Simulation summary

LAK ΔSCF on r2SCAN geometries run on metal-insulator-metal stack (amorphous SiO2, TiN(001) electrodes, O excess of 1.7 atoms/nm²), Si atom (bonded to 4 O at 1.60 to 1.63 Å; 4.6 Å into the amorphous SiO2 from the electrode's outer plane) in a stack (remark: atoms' shifts narrowly missed their lab check; one small model of the interface; the oxide's binding energies are probably too high) finished: Si 2p core-electron binding energy (CEBE) from the Fermi level, with one-line calibration to experiment = 104.12 eV